cobalt phosphoselenide (001) (Pbca, #61), spin-unpolarized by r2SCAN+rVV10 → ionisation energy 5.09 eV
Bi2Si3O9 (0001) (P6_3/m, #176) by r2SCAN meta-GGA → ionisation energy 4.84 eV
L-Mg2NF (001) by r2SCAN+rVV10 → ionisation energy 4.29 eV
Ca4ZnSe5 (11-20) (R3m, #160) by r2SCAN+rVV10 → ionisation energy 4.92 eV
Ag2GeSeS2 (100) (Cmc2_1, #36) by r2SCAN+rVV10 → ionisation energy 5.75 eV
Cs2CaSe2 (010) (Ibam, #72) by r2SCAN+rVV10 → ionisation energy 3.78 eV
germanium(IV) selenide (0001) (R-3m, #166) by r2SCAN+rVV10 → ionisation energy 5.88 eV
BaP4Te2 (101) (Pnma, #62) by r2SCAN+rVV10 → ionisation energy 4.75 eV